Calculated properties

[r²SCAN] amorphous InGaO_x (In/Ga = 1/5), Ga atom (bonded to 5 O at 1.84 to 2.10 Å), defect-free, quenched sample 1 (remark: such values missed their lab check; a learned potential made the glass): C_Q(⁷¹Ga) = -17.1 MHz, EFG asymmetry parameter η = 0.43